DFT results

1. bare tetragonal W2N(001), β-Mo2N-type, reaction Ru(EtCp)2 → C14H17Ru* + H* (by C-H scission, with the H going to the surface's N; Ru(EtCp)2 = bis(ethylcyclopentadienyl)ruthenium), 1.46 nm² supercell, gas pressure 10 Pa: transition-state theory on r²SCAN+rVV10 (remark: this method missed its lab check on sticking probabilities; crowded by its periodic images; the adsorbed molecule has a nearly broken bond; the slab has a lower form; with estimated vibrations) log10 of the first-order pre-exponential factor for reaction of the adsorbed species in s⁻¹ at 250 °C 13.3, log10[k(250 °C)/s⁻¹] for the adsorbed precursor state reacting -3.7
2. Si(100)-(2×1) with two H per dimer, one on each dimer atom, reaction Si-H* + Hf(MeCp)2Me(OMe) → Si-OMe* + HfH(MeCp)2Me (Hf(MeCp)2Me(OMe) = methoxo(methyl)bis(methylcyclopentadienyl)hafnium), slab cell with a surface area of 1.18 nm²: rev-vdW-DF2//r²SCAN+rVV10 (remark: r2SCAN+rVV10 missed its lab check on barriers; a higher saddle may lie on the way; an unconfirmed saddle) Ea from the adsorbed state 1.48 eV, apparent activation energy relative to the separated reactants 0.83 eV
3. Si(100)-(2×1) with H-Si-Si-H dimers versus OH-terminated amorphous SiO2 (4.1 groups/nm²), initial uptake of bis(acetylacetonato)dicarbonylruthenium with no inhibitor, precursor partial pressure 10 Pa: transition-state theory on HSE06-D3(BJ)//r²SCAN+rVV10 (no better than guessing on published processes) (remark: r2SCAN+rVV10 missed its lab check on sticking probabilities; first steps on ideal surfaces, not a film's selectivity; one patch of a glass that a learned potential made; the limits are for a further step that takes 1 s or no time; the slab has a lower form; this approach missed its lab check on selectivity; uptake on H-terminated Si may be too low; uptake on SiO2 is rough) lower bound on log10 of the ratio of the uptake rate on H-terminated Si to that on SiO2 at 150 °C -13.1, upper bound of log₁₀ of the uptake rate on hydrogen-terminated silicon relative to SiO2 at 150 °C -6.2
4. bare W(110), reaction [C8H20NSi]* + HfCl4 → Cl* + [C8H20NSi]HfCl3* at a full inhibitor layer of (tert-butyl)(dimethylamino)dimethylsilane (bound by SiMe2(tBu)(NMe2) → SiC8H20N* + ½ H2; 2.0 per nm²), 1.48 nm² cell: r²SCAN+rVV10 (remark: not checked against measurements) reaction energy from the separated reactants to the adsorbed products 0.37 eV